DFT results

With r2SCAN meta-GGA, we obtain for ZnTiZrN (space group #186) a K<sub>0</sub> of 141 GPa.
With r2SCAN meta-GGA, we obtain for KNaZnAs2O7 (space group P21/c) a shear modulus of elasticity of 17 GPa and an elastic modulus (E) of 44 GPa.
With r2SCAN+rVV10, we obtain for Re<sub>2</sub>Y (10-12) (space group #194) a surface energy γ of 2.69 J m⁻².
Calculations on HfScN<sub>2</sub> (space group #194) with r2SCAN+rVV10 yield an average volume per atom of 11.4 Å^3/atom.
With r2SCAN meta-GGA, we obtain for the (10-1) surface of Ca7ZnV8O16 (space group C2/m) a surface energy γ of 1.63 J m⁻².
With DD-r2SCANH with spin-orbit coupling, we obtain for stannite-type copper zinc germanium sulfide a calculated E<sub>gap</sub> of 1.69 eV. Experimentally, Cu2ZnGeS4 (I-42m) has a band gap of 2.25 eV (stannite, 300 K, direct).
With r2SCAN+U, we obtain for IrCr<sub>7</sub>Nd<sub>8</sub>O<sub>24</sub> (20-3) (space group #2) a surface energy γ of 1.62 J m⁻².
With r2SCAN (on a learned potential's structures, which DFT didn't relax again where its forces were small, with any size correction from that potential's own relaxations), we obtain for calcium ferrite-type CaAl<sub>2</sub>O<sub>4</sub> an activation barrier for interstitial hydrogen migration in three dimensions of 1.254 eV.
With r2SCAN meta-GGA, we obtain for Ni<sub>5</sub>O<sub>6</sub> (10-1) (space group #12) a r²SCAN adsorption energy of COOH of -0.59 eV, a r²SCAN adsorption energy of HCOO of -0.88 eV and a r2SCAN adsorption energy difference (COOH minus HCOO) of 0.294 eV.
Calculations on Li24FeNb7O28 (space group P1) with r2SCAN meta-GGA yield a crystal density of 3.73 g cm⁻³, an energy relative to the most stable decomposition products of 94 meV atom⁻¹ and a cohesive energy of the solid of 5.19 eV/atom.
Calculations on TiPrGe (space group #129) with r2SCAN meta-GGA yield a K<sub>0</sub> of 73 GPa.
With r2SCAN, at 300 K with vibrations, we obtain for Zn2SnO4 (space group P4122) a mean atomic volume at T = 300 K (r²SCAN, lattice vibrations included) of 11.70 Å^3/atom.